First-principles data

Compound & Case & Functional & Remark & Equilibrium charge state at any Fermi energy within the band gap of bixbyite-phase In$_{2}$O$_{3}$ [e] \\
\hline
O vacancy in the near-interface region of amorphous Al$_{2}$O$_{3}$ on (001)-oriented bixbyite In$_{2}$O$_{3}$ & 3-coordinated site (all Al) in amorphous Al$_{2}$O$_{3}$, 4.1 Å away from interface 2 & DFT-r2SCAN & one site in one model; shallow levels aren't counted; a nearby site is lower; a lower state of another sort isn't counted; a lower structure may be missing & 2 \\